{"formula": "low-density amorphous InGaZnO4 (5.24 g/cm³)", "case": "Ga atom (neighbours O at 1.83, 1.84 and 1.86 Å; H at 1.63 Å; nearest metal Zn at 3.10 Å; 1.63 Å from the defect) at an O vacancy holding one H (charge -1; as H on metal; the missing O was bonded to 1 In, 1 Ga and 1 Zn; nearest metals Zn at 1.6 Å, Ga at 2.1 Å, In at 2.7 Å, In at 3.6 Å and In at 3.7 Å)", "xc": "HSE06 on r²SCAN geometries", "remark": "such values missed their lab check; a learned potential made the glass; metals trap two of the electrons, and in HSE06 such forms are almost never as stable as charge +1; includes a lasting rearrangement of the glass", "NQCC C_Q for Ga-71 [MHz]": 9.3, "quadrupolar asymmetry": 0.73}
{"formula": "amorphous In-Ga oxide (In:Ga = 1:1)", "case": "Ga atom (bonded to 4 O; 3.83 Å from the defect) at interstitial H (charge -1; as H on metal; nearest metals In at 1.9 Å, In at 2.3 Å, In at 2.7 Å, In at 3.2 Å and Ga at 3.4 Å)", "xc": "LAK on r²SCAN geometries", "remark": "such values missed their lab check; a learned potential made the glass; usually not the lowest form at this charge", "NQCC C_Q for Ga-71 [MHz]": 13.7}
{"formula": "amorphous Ga2O3", "case": "Ga atom (bonded to 4 O; 3.82 Å from the defect) at an O vacancy holding two H (charge 0; as two H on metals; the missing O was bonded to 3 Ga; nearest metals Ga at 1.8 Å, Ga at 1.8 Å, Ga at 2.5 Å, Ga at 3.1 Å and Ga at 3.5 Å)", "xc": "LAK on r²SCAN geometries", "remark": "such values missed their lab check; a learned potential made the glass", "NQCC C_Q for Ga-71 [MHz]": -17.1}
{"formula": "Ga-Zn-O in the amorphous phase (Ga:Zn at. ratio 1:5)", "case": "Ga atom (bonded to 4 O; 3.55 Å from the defect) at interstitial H (charge -1; as H on metal; nearest metals Zn at 1.6 Å, Zn at 1.8 Å, Zn at 1.9 Å, Zn at 3.3 Å and Zn at 3.4 Å)", "xc": "DFT-r2SCAN", "remark": "such values missed their lab check; a learned potential made the glass; usually not the lowest form at this charge", "NQCC C_Q for Ga-71 [MHz]": -22.5, "quadrupolar asymmetry": 0.44}
{"formula": "amorphous oxide with a metal composition of In:Ga:Zn = 4:2:3", "case": "Ga atom (bonded to 5 O at 1.88 to 2.05 Å), quenched structure 5, no defects", "xc": "HSE06 on r²SCAN geometries", "remark": "such values missed their lab check; a learned potential made the glass", "NQCC C_Q for Ga-71 [MHz]": 9.9}
{"formula": "amorphous oxide with a metal composition of In:Ga:Zn = 1:2:1", "case": "Ga atom (bonded to 5 O; 2.79 Å from the defect) at an O vacancy holding one H (charge -1; as H on metal; the missing O was bonded to 1 Ga and 3 Zn; nearest metals Zn at 1.7 Å, Zn at 1.8 Å, Zn at 2.3 Å, Ga at 2.8 Å and In at 3.5 Å)", "xc": "HSE06 on r²SCAN geometries", "remark": "such values missed their lab check; a learned potential made the glass; metals trap two of the electrons, and in HSE06 such forms are almost never as stable as charge +1", "NQCC C_Q for Ga-71 [MHz]": -25.7}
{"formula": "Ga-Zn-O in the amorphous phase (Ga:Zn at. ratio 5:1)", "case": "Ga atom (bonded to 5 O at 1.87 to 1.97 Å), quenched structure 1, no defects", "xc": "LAK on r²SCAN geometries", "remark": "such values missed their lab check; a learned potential made the glass", "NQCC C_Q for Ga-71 [MHz]": -6.8}
{"formula": "amorphous oxide with a metal composition of In:Ga:Zn = 1:3:2", "case": "Ga atom (bonded to 4 O; 3.27 Å from the defect) at interstitial H (charge +1; as a hydroxyl; nearest metals Zn at 2.4 Å, Zn at 2.5 Å, In at 2.6 Å, Zn at 2.7 Å and Zn at 3.0 Å)", "xc": "DFT-r2SCAN", "remark": "such values missed their lab check; a learned potential made the glass", "NQCC C_Q for Ga-71 [MHz]": -9.5, "quadrupolar asymmetry": 0.85}